Simulation summary

GaSb (F-43m) with Te on 3.12% of the Sb sites (5.5×10²⁰ cm⁻³), periodic array of neutral dopants, at the undoped r2SCAN+rVV10 lattice
functional: r2SCAN
remark: not checked against measurements
spin-orbit correction to the Fermi energy measured from the conduction band minimum of the undoped host with rigid bands at the same electron density: -0.003 eV